Calculated properties

r2SCAN run on Pb₆In₁₀S₂₁ in C2/m, #12 finished: effective hole mass along the crystallographic c axis = 0.96 m0, effective hole mass parallel to b = 1.8 m0, hole effective mass perpendicular to the bc plane = 17 m0
r2SCAN run on CaCuCrSe₃ in P2₁/m, #11 finished: effective hole mass parallel to b = 0.30 m0, hole band mass in a direction inclined at 2° to [100] = 3.9 m0
r2SCAN+rVV10 run on C₈H₁₀FeO₄ in P-1, #2 finished: effective hole mass parallel to b = 12 m0
r2SCAN run on Ba₃Mo₂O₆N₂ in R-3m, #166 finished: mh* (ab plane) = 8.6 m0, effective hole mass along the crystallographic c axis = 2.6 m0
r2SCAN+rVV10 run on Tl3Ca2Cl7 in Cmmm finished: hole eff. mass (a direction) = 2.3 m0, effective hole mass along the crystallographic c axis = 24 m0, effective hole mass parallel to b = 32 m0
r2SCAN run on Ra₂BiNbO₆ in R-3, #148 finished: mh* (ab plane) = 0.38 m0, effective hole mass along the crystallographic c axis = 0.40 m0
r2SCAN+U+rVV10 run on MnGa₂Br₂Cl₆ in C2/m, #12 finished: hole eff. mass (17° from c) = 5.2 m0, hole effective mass mh* at 17° from the (100) normal = 6.0 m0, effective hole mass parallel to b = 16 m0
r2SCAN+rVV10 run on Rb₂U₃Se₈ in C2/m, #12 finished: effective hole mass parallel to b = 0.45 m0, effective hole mass along the crystallographic c axis = 23 m0
r2SCAN+rVV10 run on SiSe₂ (silicon diselenide) in Cmc2₁, #36 finished: hole eff. mass (a direction) = 0.30 m0, effective hole mass along the crystallographic c axis = 1.4 m0
r2SCAN+U run on Mn2O(PO4) in Pnma finished: hole eff. mass (a direction) = 1.5 m0, effective hole mass parallel to b = 2.3 m0, effective hole mass along the crystallographic c axis = 7.0 m0
r2SCAN+rVV10 run on PuHCl₅ in C2/c, #15 finished: hole effective mass mh* at 2° from the (100) normal = 4.3 m0, hole eff. mass (2° from c) = 12 m0, effective hole mass parallel to b = 16 m0
r2SCAN+rVV10 run on C₇H₁₃ClOPdS in P-1, #2 finished: hole band mass in a direction inclined at 3° to [100] = 4.8 m0, hole eff. mass (3° from c) = 30 m0
r2SCAN+rVV10 run on Rb₄Ag₂BiAs in Amm2, #38 finished: effective hole mass along the crystallographic c axis = 2.2 m0, hole eff. mass (a direction) = 3.1 m0, effective hole mass parallel to b = 8.4 m0
r2SCAN+rVV10 run on C13H10Br2N2 in C2/c finished: mh* at 5° from [101] = 3.4 m0, effective hole mass parallel to b = 17 m0, hole eff. mass (20° from c) = 28 m0
r2SCAN run on Sr₄MgRe₂O₁₂ in R-3m, #166 finished: mh* (ab plane) = 2.8 m0, effective hole mass along the crystallographic c axis = 4.8 m0
r2SCAN+rVV10 run on Ag₂NCl₃ in C2/m, #12 finished: effective hole mass parallel to b = 0.73 m0, hole effective mass at 6° from the normal to the ab plane = 4.2 m0, hole band mass in a direction inclined at 6° to [100] = 22 m0
r2SCAN run on Ba3WO5Cl2 in Cmcm finished: hole eff. mass (a direction) = 1.5 m0, effective hole mass along the crystallographic c axis = 2.1 m0
r2SCAN+rVV10 run on C₂₁H₂₁ClO₃Sn in R3, #146 finished: mh* (ab plane) = 40 m0, effective hole mass along the crystallographic c axis = 18 m0
r2SCAN+rVV10 run on C16H21NOTi in P-1 finished: mh* at 5° from [011] = 3.7 m0, hole band mass in a direction inclined at 15° to [100] = 20 m0, mh* at 15° from [11−1] = 38 m0
r2SCAN run on CsN₃S₂O₄ in P2₁/c, #14 finished: hole eff. mass (10° from c) = 5.5 m0, hole effective mass mh* at 10° from the (100) normal = 13 m0
r2SCAN run on Sr₅Cr₂N₇ in P-1, #2 finished: effective mass of holes at 11° to the b-axis = 14 m0, hole effective mass at 12° from the normal to the ab plane = 46 m0
r2SCAN run on Bi6TiV2O16 in C2 finished: mh* at 16° from [101] = 2.6 m0, mh* at 7° from [10−1] = 8.5 m0, effective hole mass parallel to b = 13 m0
r2SCAN run on Bi₆Ti₃MoO₁₈ in P1, #1 finished: hole eff. mass (a direction) = 3.2 m0, effective hole mass parallel to b = 7.3 m0
r2SCAN+U run on CoGeO3 in C2/c finished: effective hole mass along the crystallographic c axis = 3.6 m0
r2SCAN+rVV10 run on C16H19NO3 in P-1 finished: effective mass of holes at 12° to the b-axis = 9.2 m0, hole band mass in a direction inclined at 6° to [100] = 48 m0
r2SCAN+rVV10 run on C₈H₇N₃S₂ in P2₁2₁2₁, #19 finished: effective hole mass parallel to b = 2.4 m0, hole eff. mass (a direction) = 5.6 m0, effective hole mass along the crystallographic c axis = 8.7 m0
r2SCAN+rVV10 run on GeSb4Te6S in P-3m1 finished: mh* (ab plane) = 0.10 m0, effective hole mass along the crystallographic c axis = 0.35 m0
r2SCAN+U run on Ra₂GdCu₂CoO₇ in Pmmm, #47 finished: effective hole mass parallel to b = 0.41 m0, hole eff. mass (a direction) = 0.42 m0
r2SCAN+rVV10 run on Tl₃PaU₃S₈ in R-3m, #166 finished: mh* (ab plane) = 0.57 m0, effective hole mass along the crystallographic c axis = 12 m0
r2SCAN run on SrNbF7 in P21/m finished: effective hole mass parallel to b = 3.0 m0, hole band mass in a direction inclined at 29° to [100] = 9.2 m0, hole effective mass at 29° from the normal to the ab plane = 12 m0
r2SCAN+rVV10 run on Fr₃GeS₃ in C2/m, #12 finished: effective hole mass parallel to b = 1.2 m0, hole effective mass at 3° from the normal to the ab plane = 1.3 m0, hole band mass in a direction inclined at 3° to [100] = 2.2 m0
r2SCAN run on Zr₂ON₂ in P1, #1 finished: mh* at 8° from [110] = 0.90 m0, mh* at 11° from [011] = 1.8 m0, mh* at 8° from [101] = 7.7 m0